Computed values

A substitutional Te impurity neighboring the F interstitial in diamond cubic silicon (charge +1, C3v symmetry) was studied in HSE06 at r2SCAN's lattice, where its bond length F-Si (at the defect, 64-site cell, one k-point) equals 1.702 Å.